Computed values

Within r2SCAN meta-GGA, CuRh₂ [P3̄m1] is found to have a lattice parameter a of 2.663 Å and a cell length c of 6.418 Å.
Within r2SCAN meta-GGA, Rh substituting for Mg in MgGeP2 [I-42d] (25% Rh) is found to have a lattice parameter a of 5.724 Å, a cell length c of 10.35 Å, a mean dopant-site bond length (CN = 4) of 2.298 Å and a relative variation of the volume per atom of -3.592 %.
Within r2SCAN meta-GGA, Ga₅MgO₈ [F4̄3m] is found to have a lattice parameter a of 8.431 Å, a mass density of 5.552 g/cm³, an average distance from each atom to its closest neighbor of 1.993 Å and an average distance from Ga to its 4 nearest neighbors of 2.005 Å.
The Zn_Cd defect (site 4 of 4) in Cd₂MgS₃ [Cm] (1 in 12) was studied in r2SCAN meta-GGA, where its lattice parameter a equals 15.07 Å, its b lattice parameter equals 4.097 Å, its cell length c equals 9.716 Å, its mean dopant-site bond length (CN = 4) equals 2.369 Å and its relative variation of the volume per atom equals -1.383 %.